According to PBEsol + non-self-consistent spin-orbit coupling on rescaled r2SCAN geometries, hafnium nitride (HfN) in No. 225 (remark: not checked against measurements) has a bulk ballistic G/A along [011] (T = 300 K) of 1.15 ×10¹⁵ S/m².